crystal; space group; system; theory; result
AlB2-type NbB2; P6/mmm; +2.4% shear strain between [11-20] and [0001]; r²SCAN+D3(BJ)+SOC; "density of states within about 0.2 eV of the Fermi level 0.322 states/eV per atom; mean Fermi velocity 8.636 10⁵ m/s; energy relative to the unstrained cell 4.052 meV/atom; shear stress 5.824 GPa"
cubic La1 Pt3; No. 221; -; WC; density of states within about 0.2 eV of the Fermi level 0.630 states/eV per atom
trigonal S5 Te1 Zr3; No. 156; at a pressure of 1.5 GPa; HSE06+D3(BJ); density of states within about 0.2 eV of the Fermi level 0.163 states/eV per atom
tetragonal Mn1 Nb2; No. 140; -; DFT (PBEsol); "density of states within about 0.2 eV of the Fermi level 1.303 states/eV per atom; spin polarisation near the Fermi level -5.39 %; largest spin moment on one atom 0.525 μB"
tetragonal Cu1 Pd2 Zn5; No. 139; -; r²SCAN+rVV10; density of states within about 0.2 eV of the Fermi level 0.307 states/eV per atom
hexagonal B2 Nb4 Se1 Sn1; No. 187; -; DFT (PBEsol); "density of states within about 0.2 eV of the Fermi level 0.399 states/eV per atom; shear modulus (Hill average) 98.55 GPa; Young's modulus (Hill average) 248.2 GPa; elastic constant C11 271.1 GPa; elastic constant C12 87.36 GPa; elastic constant C13 141.1 GPa"
InAu2Sb; Pm; -; DFT-LDA; "density of states within about 0.2 eV of the Fermi level 0.408 states/eV per atom; mean Fermi velocity 9.128 10⁵ m/s"
tetragonal Ni1 Rh1 Zn2; No. 123; -; DFT (PBEsol); "density of states within about 0.2 eV of the Fermi level 0.340 states/eV per atom; mean Fermi velocity 5.335 10⁵ m/s; shear modulus (Hill average) 78.48 GPa; Young's modulus (Hill average) 206.5 GPa; elastic constant C11 313.7 GPa; elastic constant C12 82.17 GPa"
FePb; P6/mmm; -; r2SCAN meta-GGA; "density of states within about 0.2 eV of the Fermi level 0.555 states/eV per atom; spin polarisation near the Fermi level -23.83 %; largest spin moment on one atom 2.877 μB"
Mn3Co4Si; I4/mmm; -; DFT (PBEsol); "density of states within about 0.2 eV of the Fermi level 0.565 states/eV per atom; spin polarisation near the Fermi level 94.10 %; largest spin moment on one atom 2.822 μB"
hexagonal Al1 N2 Ta4 Zn1; No. 187; -; DFT (PBEsol); "density of states within about 0.2 eV of the Fermi level 0.490 states/eV per atom; shear modulus (Hill average) 91.69 GPa; Young's modulus (Hill average) 241.8 GPa; elastic constant C11 316.6 GPa; elastic constant C12 176.8 GPa; elastic constant C13 170.3 GPa"
InGeTe2; R-3m; +1% uniaxial strain along [1-100], other dimensions held; DFT-LDA; "density of states within about 0.2 eV of the Fermi level 0.412 states/eV per atom; mean Fermi velocity 7.636 10⁵ m/s; energy relative to the unstrained cell 0.725 meV/atom; uniaxial stress, positive in tension 0.833 GPa"